Calculated properties

DFT-PBEsol predicts that GaV4C2P (space group P-6m2, No. 187) has a compression modulus of 210 GPa.
DFT-PBEsol gives AlCoRuHf (space group F-43m, No. 216) a compression modulus of 204 GPa.